Within r2SCAN, BeNiW (100) (space group Pnma) (NM calculation) is found to have a surface energy per unit area of 3.5 J/m^2.